| Crystal | Case | Theory | dNN(Cu–Te) at q = +1 [Å] |
|---|---|---|---|
| sphalerite ZnTe | interstitial Cu | DD-RSH-CAM | 2.60 |